Computed values

amorphous InGaZnO4, In atom (bonded to 5 O; 3.49 Å from the defect) at interstitial H (charge -1; as a hydroxyl; nearest metals Zn at 2.6 Å, Zn at 2.7 Å, In at 2.7 Å, Ga at 3.1 Å and Ga at 3.3 Å); r2SCAN meta-GGA (remark: not checked against measurements; a learned potential made the glass; metals trap two of the electrons, and in HSE06 such forms are almost never as stable as charge +1; includes a lasting rearrangement of the glass; without the cell's charged background, about 0.2 eV higher per unit of positive charge; with the core hole its sign may differ); initial-state ΔBE(In 1s) vs. the In mean in the defect-free film: 0.17 eV; defect-induced initial-state shift in the In 1s binding energy of the same atom: 0.10 eV